Simulation summary

Crystal & Space group & Theory & Result \\
\hline
RbLaS4(110) slab & P4/nbm & r²SCAN+rVV10 & VBM depth below vacuum 5.71 eV \\
Hf$_{2}$InN & P6$_{3}$/mmc, #194 & r2SCAN & crystal density 12.05 g cm⁻³; formation energy with respect to competing phases -27 meV/atom; cohesive energy per atom 6.11 eV atom⁻¹; N(E$_{F}$) 0.36 per eV per atom \\